Computed values

formula, system, theory, remark, result
bare W(110) slab, "tetrakis(tert-butoxo)hafnium adsorbed on a full inhibitor layer of butanethiol (bound by BuSH → C4H9S* + ½ H2; 6.1 per nm²), less one molecule per cell,, 1.48 nm² cell", r²SCAN+rVV10, not checked against measurements; the reference layer relaxed to a lower form, "molecular adsorption energy, E(surface + molecule) − E(surface) − E(molecule) -0.94 eV"
amorphous SiO₂ with 4.1 OH/nm², "(cyclopentadienyl)tris(dimethylamido)hafnium adsorbed on a full inhibitor layer of CF3COOH (bound by CF3COOH + OH* → C2O2F3* + H2O; 3.4 per nm²), less one molecule per cell,, 1.45 nm² cell", optB88-vdW//r²SCAN+rVV10, not checked against measurements; one patch of a glass that a learned potential made; the slab has a lower form, "molecular adsorption energy, E(surface + molecule) − E(surface) − E(molecule) -1.10 eV"
amorphous Al2O3 with 7.2 OH per nm², "reaction C8H11O2Si* + H2 → C8H12O2Si + H* at a full inhibitor layer of trimethoxy(phenyl)silane (bound by SiPh(OMe)3 + H* → SiC8H11O2* + CH4O; 1.8 per nm²), 1.11 nm² cell, gas at 10 Pa", transition-state theory on HSE06-D3(BJ)//r²SCAN+rVV10, r2SCAN+rVV10 missed its lab check on layers' densities and losses; a higher saddle may lie on the way; one patch of a glass that a learned potential made; the slab has a lower form, "log10(net TOF / s⁻¹) at 150 °C, without competing reactions -21.0; log10(net TOF / s⁻¹) at 250 °C, without competing reactions -16.6; log10(net TOF / s⁻¹) at 350 °C, without competing reactions -13.7; log10(net TOF / s⁻¹) at 450 °C, without competing reactions -11.5"
a-HfO₂ surface covered with fluorine at 6.7 atoms/nm², "reaction [C2H6N]* + MoCl5 → Cl* + [C2H6N]MoCl4 at a full inhibitor layer of (dimethylamino)trimethylsilane (bound by SiMe3(NMe2) + F* → C2H6N* + SiC3H9F; 2.5 per nm²), 1.19 nm² cell", HSE06-D3(BJ)//r²SCAN+rVV10, not checked against measurements; an unconfirmed saddle; one patch of a glass that a learned potential made; the slab has a lower form, "ΔE_TS (vs. separated reactants) -0.81 eV; E_TS − E_IS, with the adsorbed state as initial state (IS) 0.41 eV"
"Co native oxide surface model: wurtzite CoO(0001), 5.7 OH/nm², all bridging", "reaction O-H* + MoO2Cl2 → O-MoO2Cl* + HCl at a full inhibitor layer of 3-hexyne (bound by hexyne + H* → C6H11*; 2.8 per nm²), less one molecule per cell,, 1.40 nm² cell, gas at 10 Pa", transition-state theory on rev-vdW-DF2//r²SCAN+rVV10, not checked against measurements; this method nearly closes the oxide's gap; with estimated vibrations, "E_a(from adsorbed state, 400 °C) in the Arrhenius rate law 0.63 eV; decadic logarithm of the rate coefficient in s⁻¹ for reaction out of the adsorbed state at 400 °C 7.7; log10 of the reaction probability per surface collision at 400 °C 0.0"
"Si(100)-(2×1), with one H on each dimer atom, carrying the product of Mo(MeCp)(CO)2(NO) → Mo(MeCp)(CO)(NO)* + CO", "reaction MoH(MeCp)(CO)(NO)* + H2 → MoH2(CO)(NO)* + MeCpH, 1.18 nm² cell, gas at 10 Pa", transition-state theory on ωB97M-V//r²SCAN+rVV10, not checked against measurements; other bonds change too, Arrhenius activation energy for product desorption into the gas phase at 250 °C 1.69 eV; log10 k_des (k_des in s⁻¹) for the gaseous product at 250 °C 1.8
"hydroxylated monoclinic ZrO2(-111), with 4.5 bridging OH per nm², carrying the product of O-H* + Mo(NMe2)4 → O-Mo(NMe2)3* + HNMe2", "reaction Mo(NMe2)3* + H2 → MoH(NMe2)2* + HNMe2 (with further changes of bonds), 1.33 nm² cell, gas at 10 Pa", transition-state theory on r²SCAN+rVV10, not checked against measurements; a barrierless path may exist; a structure isn't fully relaxed; the precursor's own reaction is doubtful, "log10 k_r (reverse reaction, k_r in s⁻¹) at 250 °C 7.7"
amorphous Ta₂O₅ with 4.7 OH/nm² after Mo(cht)(CO)₃ → Mo(cht)(CO)₂* + CO, "reaction Mo(cht)(CO)2* + H2 → MoH(CO)2(cht·H)* (with further changes of bonds), 1.27 nm² cell", ωB97M-V//r²SCAN+rVV10, not checked against measurements; a higher saddle may lie on the way; one patch of a glass that a learned potential made; other bonds change too; the slab has a lower form, "E_TS − E_IS, with the adsorbed state as initial state (IS) 1.68 eV; ΔE_TS (vs. separated reactants) 1.52 eV"
bare Mo(110) slab, "reaction Mo(cht)(CO)3 → Mo(cht)(CO)2* + CO* (Mo(cht)(CO)3 = tricarbonyl(cycloheptatriene)molybdenum) at a full inhibitor layer of acetic acid (bound by AcOH → C2H3O* + O* + ½ H2; 3.9 per nm²), less one molecule per cell,, 1.54 nm² cell, gas at 10 Pa", transition-state theory on r²SCAN+rVV10, not checked against measurements; a higher saddle may lie on the way; with estimated vibrations, "E_a(from adsorbed state, 250 °C) in the Arrhenius rate law 0.33 eV; log10 of the frequency factor for reaction of the adsorbed molecule in s⁻¹ at 250 °C 13.1; decadic logarithm of the rate coefficient in s⁻¹ for reaction out of the adsorbed state at 250 °C 9.9; log10 k_r (reverse reaction, k_r in s⁻¹) at 250 °C 8.9; log10 of the one-way (forward) rate per site in s⁻¹ at 250 °C, with no reverse reaction 4.1"
H/Ge(100)-(2×1) (1 H per dimer atom) vs a-SiO₂ (OH density 4.1 nm⁻²), "initial uptake of Mo(CO)6 with no inhibitor, precursor at 10 Pa", transition-state theory on ωB97M-V//r²SCAN+rVV10 (no better than guessing on published processes), "r2SCAN+rVV10 missed its lab check on sticking probabilities; first steps on ideal surfaces, not a film's selectivity; one patch of a glass that a learned potential made; the slab has a lower form; this approach missed its lab check on selectivity", log₁₀[r_uptake(H-terminated Ge)/r_uptake(SiO₂)] at 150 °C -5.2; log₁₀[r_uptake(H-terminated Ge)/r_uptake(SiO₂)] at 250 °C -4.0; log₁₀[r_uptake(H-terminated Ge)/r_uptake(SiO₂)] at 350 °C -3.1
amorphous WO₃ with 4.1 OH per nm² (a model of tungsten's native oxide) on which MoOCl₄ has reacted with a surface O-H* to give O-MoOCl₃* and HCl, "reaction MoOCl3* + H2 → MoHOCl2* + HCl, 1.46 nm² cell, gas at 10 Pa", transition-state theory on HSE06-D3(BJ)//r²SCAN+rVV10, not checked against measurements; one patch of a glass that a learned potential made; the precursor's own reaction is doubtful; the reference surface relaxed to a lower form, "log10(net TOF / s⁻¹) at 150 °C, without competing reactions -12.3; log10(net TOF / s⁻¹) at 250 °C, without competing reactions -9.5; log10(net TOF / s⁻¹) at 350 °C, without competing reactions -7.6; log10(net TOF / s⁻¹) at 450 °C, without competing reactions -6.2"
bare TiN(100), "reaction [C5H8N]* + Ru(tmm)(CO)3 → [C5H8N]Ru(tmm)(CO)2* + CO (Ru(tmm)(CO)3 = tricarbonyl(trimethylenemethane)ruthenium) at a full inhibitor layer of pentanenitrile (bound by BuCN → C5H8N* + ½ H2; 2.8 per nm²), 1.78 nm² cell", r²SCAN+rVV10, -, partial charge of the reacting N atom at the transition state from Bader analysis -1.43 e; partial charge of the reacting Ru atom at the transition state from Bader analysis 0.84 e; partial charge of the reacting C atom at the transition state from Bader analysis 1.13 e
"amorphous TiO2 with 4.1 OH per nm², carrying the product of O-H* + Ru(chd)(CO)3 → O-Ru(CO)3(chd·H)*", "reaction Ru(CO)3(chd·H)* + H2 → RuH(CO)3* + chd·H2, 1.46 nm² cell, gas at 10 Pa", transition-state theory on optB88-vdW//r²SCAN+rVV10, not checked against measurements; one patch of a glass that a learned potential made, "log10(net TOF / s⁻¹) at 150 °C, without competing reactions -9.6; log10(net TOF / s⁻¹) at 250 °C, without competing reactions -7.1; log10(net TOF / s⁻¹) at 350 °C, without competing reactions -5.5; log10(net TOF / s⁻¹) at 450 °C, without competing reactions -4.3"
bare Cu(100), "MoCl5 adsorbed on a full inhibitor layer of aniline (bound by aniline → C6H6N* + ½ H2; 3.9 per nm²), 1.01 nm² cell", transition-state theory on rev-vdW-DF2//r²SCAN+rVV10, "not checked against measurements; it binds more strongly between the inhibitors; rates may be too high at low temperature; the adsorbed precursor is ionized, so this holds only at about one per cell; with estimated vibrations", molecular desorption activation energy from the local Arrhenius slope at 400 °C 0.86 eV; log10 k_des (k_des in s⁻¹) for desorption of the intact molecule at 250 °C 8.5; log10 k_des (k_des in s⁻¹) for desorption of the intact molecule at 400 °C 10.4; log10 k_des (k_des in s⁻¹) for desorption of the intact molecule at 550 °C 11.6
bare Ru(0001) slab, "reaction RuO4 → RuO4* (between the inhibitors) at a full inhibitor layer of 1-hexyne (bound by BuCCH → C6H9* + ½ H2; 6.3 per nm²), less one molecule per cell,, 1.57 nm² cell", optB88-vdW//r²SCAN+rVV10, not checked against measurements, reaction energy from the separated reactants to the adsorbed products -1.90 eV
"θ-TaN(0001), with a full layer of NH in the places of the next N", "reaction N-H* + Hf(NMe2)4 → N-Hf(NMe2)3* + HNMe2 (Hf(NMe2)4 = tetrakis(dimethylamido)hafnium), 0.89 nm² cell, gas at 10 Pa", transition-state theory on r²SCAN+rVV10, this method missed its lab check on sticking probabilities; a structure isn't fully relaxed; crowded by its periodic images; its electronic state is in doubt, "E_a(from adsorbed state, 250 °C) in the Arrhenius rate law 0.54 eV; log10 of the frequency factor for reaction of the adsorbed molecule in s⁻¹ at 250 °C 8.5; decadic logarithm of the rate coefficient in s⁻¹ for reaction out of the adsorbed state at 250 °C 3.3; log10 k_r (reverse reaction, k_r in s⁻¹) at 250 °C 6.8"